Computed values

F5N2Sb [Immm], As_N, 1 out of 8 by rVV10 → ΔE_sub 2.6 eV
Al2Ru [Fddd], Te_Ru, 1 out of 8 by DFT (r2SCAN) → ΔE_sub 6.7 eV
Ti2ZnN [P63/mmc], B substituting for N, 1 in 8 by hybrid DFT (HSE06) (remark: doubtful: it includes the strain energy of another functional's geometry) → ΔE_sub 2.9 eV
AlC2Zr3 MAX phase, Mg_Zr (6-fold site), 1 out of 24 by r²SCAN+SOC (remark: doubtful: it includes the strain energy of another functional's geometry) → ΔE_sub 3.5 eV
Pt2Si3 [P63/mmc], Co substituting for Si (4-fold site), 1 in 18 by DFT (PBEsol) → ΔE_sub 1.1 eV
CRu2YZn2 [P4/mmm], N_C, 1 out of 4 by r²SCAN+SOC (remark: doubtful: it includes the strain energy of another functional's geometry) → ΔE_sub -0.4 eV
OZn [P3m1], Ga_Zn (site 6 of 6), 1 out of 18 by AM05 (remark: doubtful: it includes the strain energy of another functional's geometry) → ΔE_sub -0.1 eV
N5Ti2VZr2 [R-3m], Hf_Zr, 1 out of 8 by OFR2 (remark: doubtful: it includes the strain energy of another functional's geometry) → ΔE_sub -0.2 eV